Computed values

Compound  Symmetry  Case  Theory  Remark  Result  experiment
tetragonal WSi  P4/mmm  -  r2SCAN  -  computed bandgap energy 0.00 eV  -
CuAu3Al2  P4mm  (110) surface  r2SCAN  -  r²SCAN ΔE_ads(H) 0.14 eV; CO adsorption energy (r2SCAN) -0.60 eV; E_ads(H) − E_ads(CO) (r²SCAN) 0.73 eV  -
orthorhombic BaNiO2  Pnma  -  HSE06  -  computed smallest direct gap 3.24 eV; computed electronic band gap E_g with SOC included 3.16 eV  -
YAl3C3  P63/mmc  (0001) surface  r2SCAN  may be polar  E_surf 1.95 J/m²  -
tetragonal W8TcSi  P4/nmm  -  r2SCAN  -  incompressibility 308 GPa  -
trigonal Y12Hf11WN24  P-3m1  -  r2SCAN  the magnetic order is undecided  maximum local magnetic moment 0.23 Bohr magnetons; saturation magnetic polarisation J_s 0.01 T; absolute DOS spin polarization at E_F 9 %; energy by which FM order is favored over the best competing order -1 meV per magnetic atom  -
trigonal Ba23Pb(BO3)8P8(01-11) surface  P3m1  -  r2SCAN  may be polar  E_surf 0.66 J/m²  -
orthorhombic Ca2HfO4  Pbam  -  HSE06  -  computed smallest direct gap 5.48 eV; crystal density 5.82 g/cm^3; decomposition energy (negative if stable) 0 meV atom⁻¹  -
orthorhombic RbOH  Cmc21  -  r2SCAN  -  crystal density 3.61 g/cm^3; decomposition energy (negative if stable) -194 meV atom⁻¹; cohesive energy E_c 3.38 eV atom⁻¹  RbOH (P21/m): density 3.203 g/cm³ (284 K)
Lu2Sc4WN8  C2/m  (010) surface  LDA  -  E_surf 2.56 J/m²  -
monoclinic La2Th6PaS10  C2/m  -  r2SCAN  -  net magnetization 0.00 Bohr magnetons per atom  -
rhombohedral Zr9Au4C6  R-3m  -  r2SCAN  -  incompressibility 168 GPa  -
tetragonal ordered Hf0.5Ti0.5O2  I41/a  -  r2SCAN  -  net magnetization 0.00 Bohr magnetons per atom  -
TlCa2VRe2O12  C2/c  (010) surface  r2SCAN  -  valence band maximum below the vacuum level 6.85 eV  -
CaAcGe3  Cmcm  (150) surface  r2SCAN  -  electron work function 2.97 eV  -
cubic Y4Os2N  Fd-3m  -  r2SCAN  -  crystal density 9.06 g/cm^3; decomposition energy (negative if stable) 202 meV atom⁻¹; cohesive energy E_c 5.90 eV atom⁻¹; electronic density of states at the Fermi level N(E_F) 0.55 per eV per atom  -
Hf4Au2Zn  Cmmm  neutral Zn vacancy, Zn-rich  r2SCAN  -  ΔE_f 1.67 eV  -
PdAuBi3  P21/m  -  r2SCAN  -  computed bandgap energy 0.00 eV  -
Y2Ir5B2  R-3m  -  r2SCAN  -  incompressibility 231 GPa  -
rhombohedral Zn8Al7SbAs8S8  R3m  -  r2SCAN  -  net magnetization 0.00 Bohr magnetons per atom  -
tetragonal BaSn2Bi(110) surface  P4/mmm  -  r2SCAN+rVV10  perhaps lowered by a distortion  E_surf 0.45 J/m²  -
Ir  C2/m  no spin  r2SCAN  -  ΔH_f 0.24 eV atom⁻¹  -
orthorhombic PbO  Pnma  -  r2SCAN  -  G 10 GPa; Young modulus 25 GPa  -
Sc2Hf5TiN8  P4/mmm  -  LDA  -  net magnetization 0.00 Bohr magnetons per atom  -
tetragonal Ni8Al2P  I4/mmm  -  r2SCAN  -  volume per atom 11.1 Å³ per atom  -
monoclinic BiAs3O6  P21  -  HSE06  -  computed bandgap energy 3.74 eV  -
orthorhombic RuPtBi6  Pmn21  -  r2SCAN  -  computed bandgap energy 0.00 eV  -
MnFe5Co6  Immm  -  r2SCAN  -  incompressibility 200 GPa  -
Cs5AuI4  C2/m  -  r2SCAN+rVV10  -  electron effective mass 1.00 m_0  -
monoclinic Al2GeSiS6  Cc  -  HSE06  -  computed bandgap energy 3.56 eV  -
BiCuS2  Pnma  -  r2SCAN+rVV10  -  crystal density 6.48 g/cm^3; decomposition energy (negative if stable) -3 meV atom⁻¹; cohesive energy E_c 3.58 eV atom⁻¹  density 6.38 g/cm³ (emplectite, 298 K, specific gravity)
monoclinic BiAsO4  P21/m  -  r2SCAN+rVV10  -  crystal density 6.67 g/cm^3; decomposition energy (negative if stable) 30 meV atom⁻¹; cohesive energy E_c 4.30 eV atom⁻¹  BiAsO4 (phase not stated): density 7.14 g/cm³